{"formula": "yuanjiangite (SnAu)", "case": "substitutional yttrium on the tin site, with 6.25% yttrium", "xc": "optB88-vdW", "density of states within about 0.4 eV of the Fermi level [states/eV per atom]": 0.367}
{"formula": "Cd4Pt2Ba", "sg": "P42/mnm, No. 136", "xc": "r2SCAN meta-GGA", "density of states within about 0.4 eV of the Fermi level [states/eV per atom]": 0.332}
{"formula": "CuAuRh2Mg4", "sg": "R-3m, No. 166", "xc": "HSE06 hybrid DFT", "density of states within about 0.4 eV of the Fermi level [states/eV per atom]": 0.314}
{"formula": "Mg2Si", "sg": "Pnma, No. 62", "case": "substitutional lead on the magnesium site (12-fold site), substituted fraction x = 1/16", "xc": "rev-vdW-DF2", "density of states within about 0.4 eV of the Fermi level [states/eV per atom]": 0.246}
{"formula": "Au5Ga2Ge2", "sg": "C2/m", "case": "Zn substituting for Ga, 1 in 6", "xc": "r2SCAN meta-GGA", "density of states within about 0.4 eV of the Fermi level [states/eV per atom]": 0.337}
{"formula": "NiAgTe2", "sg": "R-3m, No. 166", "case": "neutral tellurium vacancy defect, supercell of 28 atoms", "xc": "DFT (PBEsol)", "density of states within about 0.4 eV of the Fermi level [states/eV per atom]": 0.529}
{"formula": "In3Se2S2", "sg": "R3m, No. 160", "case": "substitutional nitrogen on the sulfur site (site 1 of 2), substituted fraction x = 1/8", "xc": "r²SCAN+D3(BJ)-ATM+SOC", "density of states within about 0.4 eV of the Fermi level [states/eV per atom]": 0.227}
{"formula": "Ge9Si2C", "sg": "P3m1, No. 156", "xc": "HSE12", "density of states within about 0.4 eV of the Fermi level [states/eV per atom]": 0.042}
{"formula": "CuCo3", "sg": "P4/mmm, No. 123", "xc": "r2SCAN meta-GGA", "density of states within about 0.4 eV of the Fermi level [states/eV per atom]": 0.724, "spin polarisation near the Fermi level [%]": -63.98, "largest spin moment on one atom [μB]": 1.912}
{"formula": "La4Te7", "sg": "Cmm2, No. 35", "case": "neutral lanthanum vacancy defect, supercell of 33 atoms", "xc": "r²SCAN+D3(BJ)-ATM", "density of states within about 0.4 eV of the Fermi level [states/eV per atom]": 0.286}
{"formula": "La6SnBi", "sg": "P4/mmm", "case": "Mg substituting for Sn, 1 in 4", "xc": "HSEsol", "density of states within about 0.4 eV of the Fermi level [states/eV per atom]": 1.027}
{"formula": "IrPt4Pd3", "sg": "C2/m", "xc": "r²SCAN+D3(BJ)+SOC", "density of states within about 0.4 eV of the Fermi level [states/eV per atom]": 1.314}